## CuGa$_{3}$Te$_{5}$ (P2$_{1}$3)
HSE06 results
calculated E$_{g}$: 1.5 eV

## Ga$_{12}$SbAs$_{2}$P$_{9}$ (P31m)
HSE06 results
calculated E$_{g}$: 1.8 eV

## H$_{6}$SiC$_{2}$P$_{2}$O$_{6}$ (R$\bar{3}$)
r²SCAN+rVV10 results
bulk modulus K: 23 GPa

## Ni$_{2}$TiSi$_{2}$O$_{8}$ (Pc)
r²SCAN+U results
V/N: 11 Å3/atom

## PtIn (510) (C2/m)
r2SCAN results
electron work function: 4.6 eV

## K$_{2}$MgSnSe$_{2}$S$_{2}$ (P$\bar{4}$2$_{1}$m)
PBEsol results
ΔH$_{f}$: -1.0 eV atom⁻¹

## BaPtSi$_{3}$ (I4mm)
r2SCAN results
elastic shear modulus: 58 GPa
E-modulus: 145 GPa

## HfFe$_{3}$Al$_{2}$ (P$\bar{3}$m1)
r2SCAN results
maximum local magnetic moment: 2.36 Bohr magnetons
spontaneous magnetization: 0.00 T
modulus of the electron spin polarization P(E$_{F}$): 0.00 %
min(E$_{non}$-FM) − E$_{FM}$: -29 meV per magnetic atom

## GaIrTe$_{4}$ (P2/m)
r²SCAN+D4 results
volumetric mass density: 8.43 g/cc
E$_{hull}$ (compound itself excluded from the hull): 85 meV/atom
electronic density of states at the Fermi level N(E$_{F}$): 0.42 per eV per atom

## Ni12Si (Im-3)
r2SCAN results
magnetic moment: 0.6 μB per atom

## YNi$_{4}$P$_{4}$ (P4/mmm)
r2SCAN results
volumetric mass density: 5.62 g/cc
E$_{hull}$ (compound itself excluded from the hull): 70 meV/atom
atomisation energy per atom: 4.77 eV atom⁻¹
electronic density of states at the Fermi level N(E$_{F}$): 0.56 per eV per atom

## Na$_{6}$Mg$_{2}$Al$_{2}$HfSnO$_{12}$ (C2)
r2SCAN results
volumetric mass density: 4.71 g/cc
E$_{hull}$ (compound itself excluded from the hull): 40 meV/atom
atomisation energy per atom: 5.12 eV atom⁻¹

## GeAsS$_{3}$F (001) (C2/m)
r²SCAN+rVV10 results
remark: about 2.6 eV less on a face of like energy
ionization energy (IE) calculated with a semilocal XC functional: 7.91 eV
semilocal electron affinity χ = E$_{vac}$ − E$_{C}$: 5.51 eV

## Fe$_{9}$Zn (001) (Cmmm)
r2SCAN results
surface formation energy: 1.7 J/m^2

## LaC$_{9}$ (C2/m)
r²SCAN+rVV10 results
volumetric mass density: 3.73 g/cc
E$_{hull}$ (compound itself excluded from the hull): 29 meV/atom
atomisation energy per atom: 7.45 eV atom⁻¹
electronic density of states at the Fermi level N(E$_{F}$): 0.19 per eV per atom

## CaSb2O4 (P42/mbc)
HSE06 results
calculated E$_{g}$: 3.6 eV

## Rb$_{2}$Cr$_{4}$O$_{13}$ (P2$_{1}$/c)
r2SCAN results
volumetric mass density: 3.03 g/cc
E$_{hull}$ (compound itself excluded from the hull): 20 meV/atom
atomisation energy per atom: 4.63 eV atom⁻¹

## Hf$_{3}$GeO$_{8}$ (I$\bar{4}$2m)
HSE06 results
ΔH$_{f}$: -3.1 eV atom⁻¹

## ordered ScHf$_{0.75}$Zr$_{0.25}$Fe$_{4}$ (310) (Cmm2)
r2SCAN results
surface formation energy: 2.4 J/m^2

## Sr$_{11}$P$_{6}$O$_{2}$ (C2)
r2SCAN results
V/N: 28 Å3/atom

## BaAg$_{2}$SiSe$_{4}$ (100) (I$\bar{4}$2m), slab: large
the study of adsorption in HSE06 (starting from r²SCAN's structures) results
E$_{ads}$ of CO (HSE06): -0.21 eV

## PbVO$_{4}$ (Pnnm)
r²SCAN+U results
bulk modulus K: 65 GPa

## ordered In$_{0.5}$Ga$_{0.5}$Bi (I$\bar{4}$2d)
r²SCAN+rVV10 results
magnetic moment: 0.0 μB per atom

## Fe$_{3}$PtB$_{2}$ (P$\bar{1}$)
r2SCAN results
volumetric mass density: 10.48 g/cc
E$_{hull}$ (compound itself excluded from the hull): 72 meV/atom
atomisation energy per atom: 5.55 eV atom⁻¹
electronic density of states at the Fermi level N(E$_{F}$): 0.48 per eV per atom

## A15 Ta$_{3}$Sn
r2SCAN results
ΔH$_{f}$: -0.1 eV atom⁻¹

## CaSb3S3Br5 (Pm)
r²SCAN+rVV10 results
volumetric mass density: 4.53 g/cc
E$_{hull}$ (compound itself excluded from the hull): 60 meV/atom
atomisation energy per atom: 3.15 eV atom⁻¹

## ordered MgW$_{0.5}$Mo$_{0.5}$N$_{2}$ (101) (Pmmn)
r2SCAN results
surface formation energy: 2.7 J/m^2

## CsHf2Zr2N5 (R-3m)
r²SCAN+rVV10 results
volumetric mass density: 8.91 g/cc
E$_{hull}$ (compound itself excluded from the hull): 26 meV/atom
atomisation energy per atom: 6.74 eV atom⁻¹
electronic density of states at the Fermi level N(E$_{F}$): 0.19 per eV per atom

## AgAu2In3O6 (C2/m)
r²SCAN+rVV10 results
elastic shear modulus: 35 GPa
E-modulus: 96 GPa

## BaMg3Ga2Ge2O10Cl2 (P-1)
HSE06 with spin-orbit coupling where it matters, over all directions results
effective mass of electrons: 0.45 m_e

## Mg29Hf6BiN4 (P3m1)
r2SCAN results
magnetic moment: 0.0 μB per atom

## Rb$_{3}$Sc$_{8}$S$_{12}$ (P2/m)
r²SCAN+rVV10 results
bulk modulus K: 53 GPa